Within r2SCAN, Pt2BiSb (P-6m2) is found to have a DOS within ~0.4 eV of EF of 0.477 states/eV per atom.
A neutral Ge vacancy (site 1 of 2) in Ge2Si3C3 (Pm) (32-atom cell) was studied in HSE06, where its DOS within ~0.4 eV of EF equals 0.096 states/eV per atom.
La₃Ir (Pnma, no. 62) was studied in r2SCAN, where its DOS within ~0.4 eV of EF equals 1.119 states/eV per atom.
A neutral vacancy on the Pd sublattice (8-fold site) in MgY₂Pd₃Al₄ (P4̄m2, no. 115) (40-atom cell) was studied in LAK, where its DOS within ~0.4 eV of EF equals 0.534 states/eV per atom.
A neutral Zn-on-Sb antisite in Rh₄Zn₃Sb (I4/mmm, no. 139) (32-atom cell) was studied in r2SCAN, where its DOS within ~0.4 eV of EF equals 0.302 states/eV per atom.
A substitutional Al impurity at the Sn site in fluorite-type PtSn₂ (Fm3̄m, no. 225) (1 in 16) was studied in HSE06, where its DOS within ~0.4 eV of EF equals 0.277 states/eV per atom.
A substitutional Cs impurity at the Ba site (next to 12 Ag and 6 Au) in Ba₂Au₅Ag₅ (Pmmm, no. 47) (25% Cs) was studied in r2SCAN, where its DOS within ~0.4 eV of EF equals 0.347 states/eV per atom.
Within r2SCAN, a neutral vacancy on the Ni sublattice (next to 8 Ni, 2 Ru and 2 Zn) in RuNi₆Zn (P4/mmm, no. 123) (32-atom cell) is found to have a DOS within ~0.4 eV of EF of 0.772 states/eV per atom, a spin polarization around the Fermi energy of -32.54 %, a total spin magnetic moment of the cell of 20.7 μ_B and a maximum atom-resolved spin moment of 1.670 μ_B.